DFT results

[PBEsol ΔSCF on r2SCAN+rVV10 geometries] hydroxylated bixbyite In2O3(111) substrate with 3.4 × 10¹⁴ bridging OH groups/cm², N atom (in C4H13N2Si; bonded to 2 C and Si, and to In of the surface) of the adsorbed product of the step O-H* + SiH(NMe2)3 → O-SiH(NMe2)2* + HNMe2, 0.56 nm⁻² coverage (remark: its lab check passed, but had no case like this; the product may have lower forms): core-level N 1s binding energy (from the vacuum level of the adsorbate-free surface, calibrated to one measured line) = 403.54 eV
[HISS] interstitial H in amorphous In-Ga-Sn-Zn oxide (In:Ga:Sn:Zn = 2:1:1:2), 145-atom sample no. 1 (remark: a learned potential made the glass; not checked against measurements): transition level below conduction band (+1/-1, between each charge's most stable site, counting only the hydride at -1) = -0.87 eV, transition level below conduction band (+1/-1, between each charge's most stable site) = -0.54 eV
[r2SCAN] CuAu-type InGaAs2, Ni-on-Ga substitution, ordered alloy, ground-state structure in each charge state (remark: not checked against measurements): lowest principal value of the elastic dipole (positive if it expands the crystal) (charge -1, Fermi level at the valence band top) = -5.5 eV, middle principal value of the elastic dipole (positive if it expands the crystal) (charge -1, Fermi level at the valence band top) = -2.8 eV, highest principal value of the elastic dipole (positive if it expands the crystal) (charge -1, Fermi level at the valence band top) = -0.7 eV
[r2SCAN-D4//ωB97X-D3(BJ)] dissociation of gaseous Cr(C2H4)(CO)4 into Cr(C2H4)(CO)3 and CO (remark: not checked against measurements): bond dissociation energy at 0 K = 1.89 eV
[RPBE//rev-vdW-DF2] reaction Ir(C2H4)2Cp(g) + 11/4 O3(g) → Ir(s) + 3/4 CpH(g) + 2 C2H4(g) + 5/4 CO2(g) + 11/4 O2(g) + 1/4 H2O(g) (remark: this method missed its lab check, putting depositions too far uphill): electronic reaction energy = -10.00 eV, reaction free energy with each gas at 1 bar (200 °C) = -12.43 eV, reaction free energy with each gas at 1 bar (300 °C) = -12.92 eV, reaction free energy with each gas at 1 bar (400 °C) = -13.40 eV
[PBEsol] (2×1) Si(001) with H termination everywhere else, band of the symmetric Si-B stretch of BH2 bonded to two Si (one mode per cell) at the reacting site after the step B2H6(g) → BH3* + BH3(g) (at the two atoms of one dimer (bare Si and bare Si)), 2.4 nm² supercell (remark: the product may have lower forms): mean length of the stretching bonds = 2.060 Å
[r2SCAN] S substituting for Si at the (114)[1-10] symmetric tilt grain boundary in C11b MoSi2, substituting for Si 3.5 Å from the boundary plane, one solute atom per 0.81 nm² (remark: not checked against measurements): segregation energy from a substitutional site in bulk MoSi2 (negative if bound) = -0.35 eV
[PBEsol ΔSCF on r2SCAN+rVV10 geometries] adsorbate-free Pt (111) facet, surface Pt atom (bonded to 9 Pt, and to O of the adsorbate; level with the adsorbate-free surface's top heavy atom) beside intact adsorbed EtOH, 0.94 nm⁻² coverage: core-level Pt 4f7/2 binding energy (from the Fermi level, calibrated to one measured line) = 70.94 eV, core-level Pt 4f7/2 binding-energy shift (relative to the substrate's own line) = -0.13 eV
[DD-RSH-CAM] cubic InAl3P4 (#215), Li in an interstitial position, ordered alloy (remark: a lower state may be missing; this method missed its lab check): highest stable charge = 1 e, lowest stable charge = 0.00 e
[r2SCAN] zircon-type hafnium silicate, pair made of a Si antisite on the Hf site and a La-on-Hf substitution, C1 geometry, q = -2: mean distance from Si to 3 O neighbours (for the defect's Si) = 1.737 Å, net spin moment = 1 μB
[HSE06 + one-dimensional multiphonon theory] wurtzite zinc oxide, pair made of an O monovacancy and a Mg-on-Zn substitution, net magnetization 0 μB (q = +2), 1 μB (q = +1) (remark: one charge is never the lowest (negative U); the pair isn't bound at some charges; other routes probably dominate; such values missed their lab check badly, and real capture can be far faster): direct multiphonon capture cross-section at 300 K (hole capture at charge +1) = 3.3e-23 cm², direct multiphonon capture cross-section at 450 K (hole capture at charge +1) = 2e-22 cm², direct multiphonon capture coefficient at 300 K (hole capture at charge +1) = 3e-16 cm³/s, activation energy of the capture cross-section near 300 K (hole capture at charge +1) = 0.13 eV
[r2SCAN] trigonal Cu2Al3 (#164), C at a vacancy of Cu near Cu on Al's site, replacing one 1a Al atom (remark: may depend on the cell's size): relaxation volume (180-site supercell) = -4.9 Å³, distance from the defect atom to the nearest Al atom = 1.92 Å
[r2SCAN ΔSCF on HSE06 geometries] 4H-SiC/SiO2 heterostructure formed on the polar faces, Si atom (bonded to 3 O at 1.64 to 1.66 Å and 1 Si at 2.49 Å; 1.3 Å from the defect's centre; 4.6 Å into the amorphous SiO2 from the interface at the C face (000-1) of 4H-SiC) at an O vacancy (charge 0; 4.3 Å into the amorphous SiO2 from the interface at the C face (000-1) of 4H-SiC) in a stack (remark: atoms' shifts narrowly missed their lab check; one small model of the interface; the frozen core made Si's shifts 12% too large in test molecules; includes this model's interface dipole): core-level Si 2p binding-energy shift (relative to the mean line inside the 4H-SiC without the defect) = 1.79 eV
[r2SCAN+rVV10//rev-vdW-DF2] atomic H adsorbed on Si-terminated MnP-type RhSi(011) (axes b < a < c) precovered with 12.6 Si per nm², 1.58 nm² surface supercell (remark: the same calculation in rev-vdW-DF2 missed its lab check on clean surfaces; the search may have missed a lower arrangement of the layer): formation energy (against H2(g)) = -0.47 eV, change in adsorption energy from the clean surface (positive if weaker) = -0.10 eV
[optB86b-vdW on r2SCAN geometries] tetragonal Ti2CN (#141), vacancy-assisted Au migration, ordered alloy, substitutional on the Ti site, paired with a Ti vacancy (remark: not checked against measurements; the host rearranges differently round the pair and the lone vacancy): solute-vacancy binding energy (positive if they attract) = 0.76 eV
[DD-PBE0 on r2SCAN geometries] interstitial La in amorphous GeO2, charge state +3, EF at midgap, averaged over the lowest-energy site of each cell (remark: not checked against measurements; a learned potential made the glass): solution energy (against a free La atom) = -10.61 eV